First-principles data

a free-standing (111) film of 5 cation layers cut from monoclinic (P21/c) Hf0.5Zr0.5O2, Hf and Zr in alternate planes, with 2 × (O replaced by NH) on each face per 49 Å² cell
functional: r²SCAN+rVV10
remark: not checked against measurements
mean cation–N bond length for 4-coordinate N at the surface: 2.14 Å
average Bader charge of 4-fold coordinated surface N: -1.70 e
average M–NH2 bond length for surface NH2 coordinated to 2 cations: 2.31 Å
avg. NH2 Bader charge (at the surface, bound to 2 cations): -0.64 e
mean cation–O bond length for 2-coordinate O at the surface: 2.01 Å
average Bader charge of 2-fold coordinated surface O: -1.29 e

a free-standing (111) film of 5 cation layers cut from monoclinic (P21/c) ZrO2, with 1 × (3 O replaced by 2 N) on each face per 49 Å² cell
functional: r²SCAN+rVV10
remark: not checked against measurements
mean bond length of N bound to 4 cations (inside the film): 2.14 Å
mean Bader charge of N bound to 4 cations (inside the film): -1.68 e

free-standing (010) slab of monoclinic (P21/c) HfO2 with 6 cation layers, with 1 × (3 O replaced by 2 N) on each face per 26 Å² cell
functional: r²SCAN+rVV10
remark: not checked against measurements
mean cation–N bond length for 4-coordinate N at the surface: 2.22 Å
average Bader charge of 4-fold coordinated surface N: -1.75 e
mean cation–O bond length for 2-coordinate O at the surface: 1.96 Å
average Bader charge of 2-fold coordinated surface O: -1.24 e